First-principles data

Sr4Rh2Ga3 [C2/m] | DFT-r2SCAN | minimum rhodium–gallium bond distance d_min: 2.54 angstrom | minimum strontium–rhodium bond distance d_min: 3.00 angstrom
Sr3LaZnRuO8 [Amm2] | DFT-r2SCAN | minimum ruthenium–oxygen bond distance d_min: 1.92 angstrom | minimum zinc–oxygen bond distance d_min: 2.01 angstrom | minimum lanthanum–oxygen bond distance d_min: 2.26 angstrom | minimum strontium–oxygen bond distance d_min: 2.37 angstrom
Tl3YPu2S6 [C2/m] | r2SCAN+rVV10 | minimum yttrium–sulfur bond distance d_min: 2.75 angstrom | minimum plutonium–sulfur bond distance d_min: 2.79 angstrom | minimum thallium–sulfur bond distance d_min: 3.22 angstrom
BiIn2SnSe4 [P2/m] | r2SCAN+rVV10 | minimum bismuth–selenium bond distance d_min: 2.97 angstrom | minimum indium–selenium bond distance d_min: 2.99 angstrom | minimum tin–selenium bond distance d_min: 2.99 angstrom